Simulation summary

Task: estimate the r2SCAN+SOC result for Cd$_{3}$Al$_{2}$GaBi$_{3}$Te$_{3}$ (#8) (remark: doubtful: it includes the strain energy of another functional's geometry).
Answer: CdAlBiTe–CdGaBiTe mixing energy (R3m endmembers as reference) 1.378 meV/atom